Calculated properties

MgSnS2 (P3m1); SCAN (remark: doubtful); electron effective mass: 0.57 m_e
Na2LuScSeS3 (Pm); DFT (r2SCAN) (remark: doubtful); electron effective mass: 0.67 m_e
ZnPb2HgS4 (P-42m); HLE16; electron effective mass: 0.43 m_e
Sc2GeSe4 (C2/m); DFT-LDA (remark: doubtful: the gap is so narrow that the bands may be inverted); electron effective mass: 0.32 m_e
Rb2Pt (Fm-3m); DFT (PBEsol); electron effective mass: 0.61 m_e
In2SSe2 (Imm2); DFT (PBEsol); electron effective mass: 0.11 m_e
ScInAl2N4 (I-4); MS1; electron effective mass: 0.30 m_e
Na2TeBr6 (Fm-3m); PBEsol+SOC; electron effective mass: 0.36 m_e
Sb2SSeTe (P2_1/m); HSE06+D3(BJ) (remark: doubtful: the gap is so narrow that the bands may be inverted); electron effective mass: 0.15 m_e
NaSr2LaSe4 (P2/m); DFT (r2SCAN); electron effective mass: 0.49 m_e
Cs2Cu2Cl2IBr (Amm2); DFT (r2SCAN); electron effective mass: 0.33 m_e
KPS2 (P-3m1); M11-L; electron effective mass: 0.24 m_e
CsLi2Bi (Pmmn); DFT (PBEsol); electron effective mass: 0.13 m_e
Al4BAs5 (R3m); TM; electron effective mass: 0.12 m_e
PbZn3S2Se2 (Cmm2); OFR2; electron effective mass: 0.29 m_e
KHClI (Pm); PBEsol+D3(BJ); electron effective mass: 0.39 m_e
Sr4O3F2 (C2/m); DFT (PBEsol); electron effective mass: 0.47 m_e
CdHg2ZnS4 (P3m1); MS-PBEl; electron effective mass: 0.07 m_e
Cd2HgZnS4 (Cm); DFT (PBEsol); electron effective mass: 0.09 m_e
LaInTe2 (Amm2); DFT (r2SCAN); electron effective mass: 0.14 m_e
RbScSbH (P3m1); HLE17 (remark: doubtful); electron effective mass: 1.40 m_e
Na2In3Br2Cl3 (Cm); DFT (PBEsol) (remark: doubtful); electron effective mass: 0.42 m_e
ScAgSe2 (P-421m); DFT-LDA; electron effective mass: 0.74 m_e
CsRbCa2AsSb (P4mm); DFT (PBEsol); electron effective mass: 0.22 m_e